## Ba4 Ga6 O12 S1 (space group No. 217)
r2SCAN results
longitudinal e<sub>max</sub>: 0.36 C/m²
maximum longitudinal piezoelectric strain coefficient: 5.4 pC/N
max. shear d coefficient: 9.4 pC/N
abs(d<sub>h</sub>): 0.0 pC/N
longitudinal g<sub>max</sub>: 55.6 mV m/N
largest squared electromechanical coupling coefficient for thickness vibration: 1.1 %

## Ba(OH)Cl·2H<sub>2</sub>O (space group No. 129)
r²SCAN+rVV10 results
energy above the hull (EAH): 0.0 meV per atom
E<sub>coh</sub>: 4.00 eV/atom
calculated density: 3.30 g/cm³

## Cd1 Hg2 S3 (space group No. 36), at T = 300 K
r²SCAN+rVV10 results
a-axis κ<sub>ph</sub> within one 100 nm crystallite: 0.45 W m-1 K-1
lattice thermal conductivity along the b axis within a single 100 nm grain: 0.45 W m-1 K-1
c-axis lattice thermal conductivity of a single 100 nm grain: 0.59 W m-1 K-1

## D022 NbAl3 (space group I4/mmm), at 600 K
r2SCAN results
remark: metallic, and in good metals electrons carry most of the heat; the lattice part leaves out scattering by electrons, so may be too high
phonon thermal conductivity along the a axis: 18 W m-1 K-1
b-direction phonon thermal conductivity k<sub>ph</sub>: 18 W m-1 K-1
c-axis lattice thermal conductivity: 9.0 W m-1 K-1